Rb2MgCdAs2 (P-4m2)
functional: PET-MAD-S 1.6 (machine-learned potential)
isotropic shear modulus μ (Hill approximation): 17.42 GPa
Young's modulus E in the Hill approximation: 42.80 GPa
elastic stiffness coefficient c11: 63.57 GPa
elastic stiffness coefficient c12: 9.46 GPa
elastic stiffness coefficient c13: 14.54 GPa
elastic stiffness coefficient c33: 37.03 GPa